Calculated properties

| compound | symmetry | functional | calculated band gap [eV] |
|---|---|---|---|
| MnFe2Ga | Immm | r²SCAN | 0.00 |